{"formula": "WO₂IBr", "sg": "Cc", "xc": "r2SCAN+rVV10", "Br 4p PDOS per atom integrated over occupied states": 5.3, "occupied Br 4p band center relative to the valence band maximum [eV]": -2.08}
{"formula": "Y2Ti2O5S2", "sg": "I4/mmm", "xc": "DFT-r2SCAN", "Y 4d PDOS per atom integrated over occupied states": 1.5, "occupied Y 4d band center relative to the valence band maximum [eV]": -3.57, "Ti 3d PDOS per atom integrated over occupied states": 2.0, "occupied Ti 3d band center relative to the valence band maximum [eV]": -4.89, "O 2p PDOS per atom integrated over occupied states": 4.9, "occupied O 2p band center relative to the valence band maximum [eV]": -4.06}
{"formula": "Rb₂LiMnBr₅", "sg": "Cmc2₁", "xc": "r2SCAN+U+rVV10", "Rb 4p PDOS per atom integrated over occupied states": 6.0, "occupied Rb 4p band center relative to the valence band maximum [eV]": -9.20, "Mn 3d PDOS per atom integrated over occupied states": 5.2, "occupied Mn 3d band center relative to the valence band maximum [eV]": -3.14, "Br 4p PDOS per atom integrated over occupied states": 5.7, "occupied Br 4p band center relative to the valence band maximum [eV]": -1.39}
{"formula": "Sc2Ir6P", "sg": "Fm-3m", "xc": "DFT-r2SCAN", "Sc 3d PDOS per atom integrated over occupied states": 1.8, "DOS-weighted average of E − EF over occupied Sc 3d states [eV]": -2.84, "Ir 5d PDOS per atom integrated over occupied states": 8.0, "DOS-weighted average of E − EF over occupied Ir 5d states [eV]": -3.37, "P 3p PDOS per atom integrated over occupied states": 3.4, "DOS-weighted average of E − EF over occupied P 3p states [eV]": -6.97}
{"formula": "TiTaPdCu", "sg": "P4mm", "xc": "DFT-r2SCAN", "Cu 3d PDOS per atom integrated over occupied states": 9.6, "DOS-weighted average of E − EF over occupied Cu 3d states [eV]": -3.62}
{"formula": "NdCrS₃", "sg": "Pnma", "xc": "DFT-r2SCAN", "Nd 5d PDOS per atom integrated over occupied states": 1.8, "Cr 3d PDOS per atom integrated over occupied states": 4.7, "occupied Cr 3d band center relative to the valence band maximum [eV]": -2.53, "S 3p PDOS per atom integrated over occupied states": 4.7, "occupied S 3p band center relative to the valence band maximum [eV]": -3.20}
{"formula": "SrHf₄S₈", "sg": "C2/m", "xc": "r2SCAN+rVV10", "Hf 5d PDOS per atom integrated over occupied states": 2.8, "S 3p PDOS per atom integrated over occupied states": 4.7, "DOS-weighted average of E − EF over occupied S 3p states [eV]": -4.33}
{"formula": "La₅NiAu₂", "sg": "Pbam", "xc": "DFT-r2SCAN", "La 5d PDOS per atom integrated over occupied states": 2.3, "DOS-weighted average of E − EF over occupied La 5d states [eV]": -1.53, "La 4f PDOS per atom integrated over occupied states": 0.1, "DOS-weighted average of E − EF over occupied La 4f states [eV]": -1.55, "Ni 3d PDOS per atom integrated over occupied states": 8.8, "DOS-weighted average of E − EF over occupied Ni 3d states [eV]": -2.52}
{"formula": "La₄SnBiO", "sg": "Cmcm", "xc": "r2SCAN+rVV10", "La 5d PDOS per atom integrated over occupied states": 1.9, "DOS-weighted average of E − EF over occupied La 5d states [eV]": -2.00, "La 4f PDOS per atom integrated over occupied states": 0.2, "DOS-weighted average of E − EF over occupied La 4f states [eV]": -2.05, "Sn 5s PDOS per atom integrated over occupied states": 1.4, "DOS-weighted average of E − EF over occupied Sn 5s states [eV]": -6.94}
{"formula": "Li₂FeTeO₆", "sg": "P1", "xc": "r2SCAN+U", "Fe 3d PDOS per atom integrated over occupied states": 5.6, "occupied Fe 3d band center relative to the valence band maximum [eV]": -5.52, "Te 5s PDOS per atom integrated over occupied states": 0.7, "occupied Te 5s band center relative to the valence band maximum [eV]": -9.56, "Te 5p PDOS per atom integrated over occupied states": 1.2, "occupied Te 5p band center relative to the valence band maximum [eV]": -5.42}
{"formula": "TiNbSn₂Sb₂", "sg": "P4mm", "xc": "DFT-r2SCAN", "Sn 5p PDOS per atom integrated over occupied states": 2.7, "Sb 5s PDOS per atom integrated over occupied states": 1.6, "DOS-weighted average of E − EF over occupied Sb 5s states [eV]": -9.32, "Sb 5p PDOS per atom integrated over occupied states": 3.4, "DOS-weighted average of E − EF over occupied Sb 5p states [eV]": -2.90}
{"formula": "C₁₀H₆CaN₄O₄", "sg": "I4₁/amd", "xc": "r2SCAN+rVV10", "C 2p PDOS per atom integrated over occupied states": 2.5, "occupied C 2p band center relative to the valence band maximum [eV]": -5.22, "O 2p PDOS per atom integrated over occupied states": 4.8, "occupied O 2p band center relative to the valence band maximum [eV]": -2.43, "N 2p PDOS per atom integrated over occupied states": 3.7, "occupied N 2p band center relative to the valence band maximum [eV]": -3.76}
{"formula": "Sr₅Mo₂P₇", "sg": "P1̄", "xc": "r2SCAN+rVV10", "Mo 4d PDOS per atom integrated over occupied states": 5.2, "occupied Mo 4d band center relative to the valence band maximum [eV]": -2.80, "P 3p PDOS per atom integrated over occupied states": 4.2, "occupied P 3p band center relative to the valence band maximum [eV]": -2.01}
{"formula": "C₂₆H₃₄Cl₄NOPPd", "sg": "P1", "xc": "r2SCAN+rVV10", "N 2p PDOS per atom integrated over occupied states": 3.7, "occupied N 2p band center relative to the valence band maximum [eV]": -4.70, "H 1s PDOS per atom integrated over occupied states": 0.7, "occupied H 1s band center relative to the valence band maximum [eV]": -5.00, "Pd 4d PDOS per atom integrated over occupied states": 8.8, "occupied Pd 4d band center relative to the valence band maximum [eV]": -1.88}
{"formula": "HfNiAl₂", "sg": "P4/mmm", "xc": "DFT-r2SCAN", "Hf 5d PDOS per atom integrated over occupied states": 3.3, "DOS-weighted average of E − EF over occupied Hf 5d states [eV]": -1.91, "Ni 3d PDOS per atom integrated over occupied states": 9.0, "DOS-weighted average of E − EF over occupied Ni 3d states [eV]": -2.24, "Al 3p PDOS per atom integrated over occupied states": 2.3, "DOS-weighted average of E − EF over occupied Al 3p states [eV]": -3.71}
{"formula": "MgTi₂Fe₈Ga", "sg": "R3m", "xc": "DFT-r2SCAN", "Ga 4p PDOS per atom integrated over occupied states": 2.7, "DOS-weighted average of E − EF over occupied Ga 4p states [eV]": -3.62}
{"formula": "Cr₄InAlC₂", "sg": "P6̄m2", "xc": "DFT-r2SCAN", "Cr 3d PDOS per atom integrated over occupied states": 5.0, "DOS-weighted average of E − EF over occupied Cr 3d states [eV]": -2.60, "In 5s PDOS per atom integrated over occupied states": 1.1, "DOS-weighted average of E − EF over occupied In 5s states [eV]": -6.14, "In 5p PDOS per atom integrated over occupied states": 2.3, "DOS-weighted average of E − EF over occupied In 5p states [eV]": -3.79}
{"formula": "RuPd₄Zn₅", "sg": "Pmmm", "xc": "DFT-r2SCAN", "Ru 4d PDOS per atom integrated over occupied states": 7.8, "DOS-weighted average of E − EF over occupied Ru 4d states [eV]": -1.96, "Pd 4d PDOS per atom integrated over occupied states": 9.6, "DOS-weighted average of E − EF over occupied Pd 4d states [eV]": -3.33, "Zn 3d PDOS per atom integrated over occupied states": 10, "DOS-weighted average of E − EF over occupied Zn 3d states [eV]": -7.35}
{"formula": "barium tellurite", "sg": "P2₁/c", "xc": "r2SCAN+rVV10", "Ba 5p PDOS per atom integrated over occupied states": 5.9, "occupied Ba 5p band center relative to the valence band maximum [eV]": -10.62, "Te 5s PDOS per atom integrated over occupied states": 1.3, "occupied Te 5s band center relative to the valence band maximum [eV]": -7.75, "Te 5p PDOS per atom integrated over occupied states": 2.0, "occupied Te 5p band center relative to the valence band maximum [eV]": -3.75}
{"formula": "V₂W₄Al₃C₃", "sg": "C2/c", "xc": "DFT-r2SCAN", "C 2p PDOS per atom integrated over occupied states": 3.2, "DOS-weighted average of E − EF over occupied C 2p states [eV]": -5.96}
{"formula": "Hf₂Co", "sg": "C2/m", "xc": "DFT-r2SCAN", "Hf 5d PDOS per atom integrated over occupied states": 3.1, "DOS-weighted average of E − EF over occupied Hf 5d states [eV]": -2.10, "Co 3d PDOS per atom integrated over occupied states": 7.9, "DOS-weighted average of E − EF over occupied Co 3d states [eV]": -2.06}
{"formula": "FeNb₄S₈", "sg": "P6₃/mmc", "xc": "DFT-r2SCAN", "Fe 3d PDOS per atom integrated over occupied states": 6.2, "DOS-weighted average of E − EF over occupied Fe 3d states [eV]": -4.31, "Nb 4d PDOS per atom integrated over occupied states": 4.1, "S 3p PDOS per atom integrated over occupied states": 4.5, "DOS-weighted average of E − EF over occupied S 3p states [eV]": -3.73}
{"formula": "K₂Cu(CO₃)(PO₄)", "sg": "P1̄", "xc": "DFT-r2SCAN", "P 3p PDOS per atom integrated over occupied states": 1.1, "occupied P 3p band center relative to the valence band maximum [eV]": -4.58, "O 2p PDOS per atom integrated over occupied states": 4.9, "occupied O 2p band center relative to the valence band maximum [eV]": -3.19}
{"formula": "Hg₃SnSe₂F₆", "sg": "P3̄m1", "xc": "r2SCAN+rVV10", "Hg 5d PDOS per atom integrated over occupied states": 9.9, "occupied Hg 5d band center relative to the valence band maximum [eV]": -4.96, "Sn 5s PDOS per atom integrated over occupied states": 0.5, "occupied Sn 5s band center relative to the valence band maximum [eV]": -5.94, "Sn 5p PDOS per atom integrated over occupied states": 0.7, "occupied Sn 5p band center relative to the valence band maximum [eV]": -3.37}